DFT results

At the HSE06 level, Zn on Al's site next to a vacancy of O in α-Al2O3 [R-3c] (charge +2, spin 1/2, about C1 symmetry, nucleus: O with 3 Al at 1.84 to 2.03 Å and 1 Zn at 2.01 Å, 2.55 Å from the atom with the most spin) shows a smallest-magnitude principal value of the ¹⁷O hyperfine tensor of 1.25 MHz, a principal component of A(¹⁷O) with the second-largest magnitude of 1.78 MHz, a ¹⁷O A-tensor eigenvalue of largest magnitude of -85.5 MHz and a core-polarization contribution to the ¹⁷O isotropic hyperfine coupling constant of 24.1 MHz.

At the HSE06 level, beryllium substituting for gallium (Be$_{Ga}$) in beta-gallia (charge 0, spin 1/2, on the Ga site with 4 O at a mean 1.84 Å, about Cs symmetry, nucleus: O with 1 Be at 1.60 Å and 2 Ga at 1.83 to 1.94 Å, 2.69 Å from the atom with the most spin, mean of 2 alike) shows a smallest-magnitude principal value of the ¹⁷O hyperfine tensor of 0.96 MHz, a principal component of A(¹⁷O) with the second-largest magnitude of 1.10 MHz, a ¹⁷O A-tensor eigenvalue of largest magnitude of -10.9 MHz and a core-polarization contribution to the ¹⁷O isotropic hyperfine coupling constant of 3.09 MHz.

According to HSE06, the complex formed by interstitial copper and barium substituting for hafnium (Cu$_{i}$–Ba$_{Hf}$) in m-hafnium dioxide (charge +1, spin 1, about C1 symmetry, nucleus: O with 1 Cu at 1.90 Å, 2 Hf at 2.02 to 2.14 Å and 1 Ba at 2.44 Å, 1.9 Å from the atom with the most spin) has a smallest-magnitude principal value of the ¹⁷O hyperfine tensor of -12.3 MHz, a principal component of A(¹⁷O) with the second-largest magnitude of -12.6 MHz, a ¹⁷O A-tensor eigenvalue of largest magnitude of -35.1 MHz and a core-polarization contribution to the ¹⁷O isotropic hyperfine coupling constant of 5.99 MHz.

At the HSE06 level, the complex formed by nitrogen substituting for oxygen and aluminum substituting for zirconium (N$_{O}$–Al$_{Zr}$) in monoclinic zirconium oxide [P2$_1$/c, no. 14] (charge +1, spin 1/2, on the O site with 3 Zr at a mean 2.09 Å, about C1 symmetry, nucleus: O with 3 Zr at 2.03 to 2.19 Å, 2.84 Å from the atom with the most spin) (remark: this charge is never the stable one) shows a smallest-magnitude principal value of the ¹⁷O hyperfine tensor of -3.11 MHz, a principal component of A(¹⁷O) with the second-largest magnitude of -3.22 MHz, a ¹⁷O A-tensor eigenvalue of largest magnitude of -12.5 MHz and a core-polarization contribution to the ¹⁷O isotropic hyperfine coupling constant of 2.36 MHz.

According to HSE06, the complex formed by interstitial hydrogen and fluorine substituting for oxygen (H$_{i}$–F$_{O}$) in cubic yttrium(III) oxide (charge -1, spin 1/2, about C1 symmetry, nucleus: O with 4 Y at 2.22 to 2.28 Å, 4.02 Å from the atom with the most spin) has a smallest-magnitude principal value of the ¹⁷O hyperfine tensor of -11.6 MHz, a principal component of A(¹⁷O) with the second-largest magnitude of -12.0 MHz, a ¹⁷O A-tensor eigenvalue of largest magnitude of -22.3 MHz and a core-polarization contribution to the ¹⁷O isotropic hyperfine coupling constant of 2.19 MHz.

At the HSE06 level, the complex formed by a vacant silicon site and phosphorus substituting for silicon (Va$_{Si}$–P$_{Si}$) in zircon-type hafnium orthosilicate (charge 0, spin 1/2, about C1 symmetry, nucleus: O with 1 O at 1.31 Å and 2 Hf at 2.18 to 2.29 Å, 1.31 Å from the atom with the most spin) shows a smallest-magnitude principal value of the ¹⁷O hyperfine tensor of 19.5 MHz, a principal component of A(¹⁷O) with the second-largest magnitude of 23.6 MHz, a ¹⁷O A-tensor eigenvalue of largest magnitude of -122 MHz and a core-polarization contribution to the ¹⁷O isotropic hyperfine coupling constant of 38.0 MHz.

According to HSE06, the complex formed by a vacant magnesium site and fluorine substituting for oxygen (Va$_{Mg}$–F$_{O}$) in magnesia [Fm$\bar{3}$m, no. 225] (charge +1, spin 1, about Cs symmetry, nucleus: O with 5 Mg at 2.12 to 2.23 Å, with the most spin) (remark: HSE06, which gave the structure, may spread the hole too far) has a smallest-magnitude principal value of the ¹⁷O hyperfine tensor of 33.0 MHz, a principal component of A(¹⁷O) with the second-largest magnitude of 34.5 MHz, a ¹⁷O A-tensor eigenvalue of largest magnitude of -136 MHz and a core-polarization contribution to the ¹⁷O isotropic hyperfine coupling constant of 48.1 MHz.

At the HSE06 level, the complex formed by interstitial copper and tin substituting for silicon (Cu$_{i}$–Sn$_{Si}$) in low quartz (silicon dioxide) (charge +2, spin 1/2, about C1 symmetry, nucleus: O with 2 Si at 1.62 to 1.65 Å, 2.58 Å from the atom with the most spin) shows a smallest-magnitude principal value of the ¹⁷O hyperfine tensor of -6.17 MHz, a principal component of A(¹⁷O) with the second-largest magnitude of -6.28 MHz, a ¹⁷O A-tensor eigenvalue of largest magnitude of -13.2 MHz and a core-polarization contribution to the ¹⁷O isotropic hyperfine coupling constant of 1.42 MHz.